DFT results

Cs3SO4F (I4/mcm); HSE06 hybrid DFT; average electron effective mass 0.42 m0
hexagonal RbNaSc₂S₄ (P6̄m2); r2SCAN meta-GGA; average electron effective mass 0.70 m0